{"formula": "a single H adatom on Nb(100)", "xc": "r2SCAN+rVV10", "distance to the closest Nb atom at the energetically most favorable site [angstrom]": 1.96, "adatom height at the lowest-energy site, relative to the outermost atom of the clean surface [angstrom]": 1.43, "net Bader charge at the lowest-energy adsorption site [e]": -0.59, "Hirshfeld spin moment (absolute value) of the adsorbed atom at its global-minimum adsorption site [Bohr magnetons]": 0.00}